crystal, case, functional, remark, energy relative to the polar form [meV per 5-atom cell]
monolayer of In2Se3 based on the α-In2Se3 structure, "at +1% biaxial strain, in a form with sixfold metals and the middle anion moved towards a lower metal, on the polar form's lattice", GGA-PBEsol, not checked against measurements, 27.17
In2S3 monolayer in the α-In2Se3 structural family, "at -4% biaxial strain, in a form with sixfold metals and the middle anion centred (AbCaB), on the polar form's lattice", r²SCAN+rVV10, not checked against measurements, -136.80
Ga2Se3 monolayer in the α-In2Se3 structural family, "at -1% biaxial strain, in a form that is polar, but stacked as AbBaC, on the polar form's lattice", LDA, "not checked against measurements; the gap closes away from the polar form, so it's sensitive to the k-mesh", 15.77
Ga2S3 monolayer in the α-In2Se3 structural family, "in a form that is polar, but stacked as AbBaC, on its own relaxed lattice", GGA-PBEsol, not checked against measurements, 7.07